amorphous In-Ga-Zn oxide (In:Ga:Zn = 1:1:2), 13 non-hydroxyl O atoms (those within 4 Å of the defect) at interstitial H (charge +1; as a hydroxyl; nearest metals Ga at 2.4 Å, Zn at 2.5 Å, Zn at 2.6 Å, Zn at 2.8 Å and Ga at 2.9 Å)
functional: r2SCAN
remark: not checked against measurements; a learned potential made the glass; without the cell's charged background, about 0.2 eV higher per unit of positive charge
mean initial-state O 1s binding-energy shift (relative to the same atoms without the defect): 0.08 eV

Ruddlesden-Popper Sr<sub>3</sub>Ti<sub>2</sub>O<sub>7</sub> with 1 Sr replaced by Ca per 2 formula units, stress-free, space group P1, the ideal Ruddlesden-Popper cell's axes a ≤ b, single domain at 0 K and fixed strain
functional: PBEsol
remark: the same calculation in r2SCAN+rVV10 missed its lab check; the cell is polar, so this may be a frozen ferroelectric's response
permittivity between fields of ±1 MV/cm (along a): 132
polarization induced by 1 MV/cm (along a, in the stiffer sense): 10.62 μC/cm²
energy density stored at 1 MV/cm (along a, in the stiffer sense): 4.61 J/cm³
polarization induced by 1 MV/cm (along a, in the softer sense): 12.56 μC/cm²
energy density stored at 1 MV/cm (along a, in the softer sense): 5.50 J/cm³

single gas-phase pair of neutral O and Fe atoms, ΔE = E<sub>pair</sub> − ΣE_atom, lowest electronic state identified
functional: scalar-relativistic r2SCAN
remark: not checked against measurements
interaction energy (0.125 Å apart): 10137.1 eV
interaction energy (0.15 Å apart): 7349.1 eV
interaction energy (0.2 Å apart): 4178.6 eV
interaction energy (0.25 Å apart): 2579.5 eV
interaction energy (0.3 Å apart): 1707.2 eV
interaction energy (0.35 Å apart): 1189.8 eV

interstitial F at the Σ3 (111)[1-10] symmetric tilt grain boundary in CsCl-type IrAl, most stable site, one solute atom per 0.62 nm²
functional: r2SCAN
shortest F-Al distance from the solute: 1.78 Å
shortest F-Ir distance from the solute: 2.31 Å
Bader charge of the F solute: -0.90 e
Voronoi volume of the F solute: 13.1 Å³

Ru(0001)-(2×2) with 0.25 ML of O in hcp sites, C atom (bonded to 3 H and Ga; C-Ga 1.97 Å; one of 2 alike) of intact adsorbed GaMe3, adsorbed at a surface density of 0.99 × 10¹⁴ per cm²
functional: r2SCAN+rVV10
remark: at best metastable, as a reacted form is lower
bond length C-H: 1.09 Å
height above the adsorbate-free surface's top heavy atom: 2.5 Å

OH(ads) layer on hex-MoSi<sub>2</sub>(10-11) (Si-term.), surface cell area 1.07 nm²
functional: rev-vdW-DF2
remark: not checked against measurements
mean formation energy per adsorbate (0.9 per nm², against H2O(g) and H2(g)): -1.15 eV
mean formation energy per adsorbate (9.4 per nm², against H2O(g) and H2(g)): -1.06 eV

Ni(CO) adsorbed on the Ni (111) facet
functional: rev-vdW-DF2
net Bader charge on the adsorbate: -0.25 e
work function change on adsorption (one adsorbate per 0.85 nm²): -0.13 eV
highest harmonic wavenumber of the adsorbate: 1474 cm-1

Sn_i in amorphous Ta<sub>75</sub>Si<sub>25</sub>, largest-void insertion with ionic relaxation, mean of the per-site values
functional: RPBE on r2SCAN geometries
remark: not checked against measurements; a learned potential made the glass
solution energy (against bulk Sn): 2.10 eV

Cu–Cu pair (neutral atoms, isolated), CM-frame energies, classical scattering off the repulsive wall of the lowest electronic state found
functional: scalar-relativistic CCSD(T)
remark: not checked against measurements; less sure, as one determinant describes the pair poorly
momentum-transfer cross section (at 100 eV): 3.47 Å²

single gas-phase pair of neutral Y and Zr atoms, lowest state found, φ defined by V(r) = (Z_1Z_2e²/4πε_0r)φ(r)
functional: scalar-relativistic r2SCAN
remark: not checked against measurements
screening function (0.3 Å apart): 0.129
screening function (0.35 Å apart): 0.101
screening function (0.4 Å apart): 0.0811
screening function (0.45 Å apart): 0.0661
screening function (0.5 Å apart): 0.0524
screening function (0.6 Å apart): 0.0344

a-GaZnO (Ga:Zn = 2:1), Ga atom (neighbours O at 1.81, 1.83, 1.86 and 1.96 Å; nearest metal Zn at 2.74 Å; 4.65 Å from the defect) at an O vacancy (charge +1; the missing O was bonded to 3 Ga; nearest metals Ga at 1.8 Å, Ga at 1.9 Å, Ga at 2.7 Å, Ga at 3.4 Å and Zn at 3.4 Å)
functional: r2SCAN
remark: a learned potential made the glass; this form is never the stable one in HSE06
net s spin on the atom (in its PAW sphere): 0.006 electrons
net p spin on the atom (in its PAW sphere): 0.005 electrons
net d spin on the atom (in its PAW sphere): 0.000 electrons

pristine Co(0001), surface Co atom (bonded to 9 Co, and to F and Mo of the adsorbate; level with the adsorbate-free surface's top heavy atom) beside reacted MoF6 (split into F5Mo (on Co) and F (on Co)), adsorbed at a surface density of 1.19 × 10¹⁴ per cm²
functional: RPBE ΔSCF on r2SCAN+rVV10 geometries
remark: its lab check passed, but had no case like this; its calibration, in a metal, may not carry over; other products may be lower; about the mean of a spin-split line
core-level Co 2p3/2 binding energy (from the Fermi level, calibrated to one measured line): 778.18 eV

monoclinic HfO<sub>2</sub>, Sn-on-Hf substitution, N<sub>defect</sub> = 1E+20 cm-3, zero defect charge
functional: HSE06 (partly with r2SCAN force constants) + T-matrix and Boltzmann transport
remark: the same calculation in r2SCAN missed its lab check; the host's anharmonic force constants fit less well than usual
mean phonon-defect scattering rate from the mass change alone (1.5 THz): 0.13 ns⁻¹
mean phonon-defect scattering rate from the mass change alone (2 THz): 0.46 ns⁻¹
mean phonon-defect scattering rate from the mass change alone (3 THz): 3.5 ns⁻¹
mean phonon-defect scattering rate from the mass change alone (4 THz): 15 ns⁻¹
mean phonon-defect scattering rate from the mass change alone (6 THz): 23 ns⁻¹
mean phonon-defect scattering rate from the mass change alone (8 THz): 33 ns⁻¹

α-quartz SiO<sub>2</sub>(0001) with a geminal silanol density of 9.7 nm⁻², etch step (*O)2SiF2 + Cl2(g) → (*O)SiClF2 + *OCl (Cl2 breaking the Si-O back bond), 1.44 nm² surface cell
functional: transition-state theory on HSE06-D3(BJ)//r2SCAN+rVV10
remark: r2SCAN+rVV10 missed its lab check on barriers; a lower path may exist
log10 of the rate of crossing the barrier in s⁻¹ (from the gas at 1 Torr, per free site, 25 °C): -44.6
log10 of the rate of crossing the barrier in s⁻¹ (from the gas at 1 Torr, per free site, 250 °C): -24.7
log10 of the rate of crossing the barrier in s⁻¹ (from the gas at 1 Torr, per free site, 600 °C): -14.0
log10 of the rate constant of crossing the barrier in s⁻¹ (from the adsorbed state, 25 °C): -39.8
log10 of the rate constant of crossing the barrier in s⁻¹ (from the adsorbed state, 250 °C): -17.9
log10 of the rate constant of crossing the barrier in s⁻¹ (from the adsorbed state, 600 °C): -6.3

dissociative electron attachment to gas-phase Ir(O<sub>2</sub>CH)<sub>3</sub> producing Ir(O<sub>2</sub>CH)<sub>2</sub>⁻ and O<sub>2</sub>CH
functional: PBE0-D3(BJ)//ωB97X-D3(BJ)
remark: not checked against measurements; a ground state's spin is unsure
thermochemical threshold energy at 0 K: 1.84 eV

zinc-blende phase of Al<sub>0.67</sub>Sc<sub>0.33</sub>N in which calcium substitutes for 8.33% of the cations and oxygen for 8.33% of the anions, σ = 0, single SQS configuration, Al<sub>28</sub>Sc<sub>16</sub>Ca<sub>4</sub>N<sub>44</sub>O<sub>4</sub>
functional: r2SCAN
remark: not checked against measurements
lattice constant a: 4.599 Å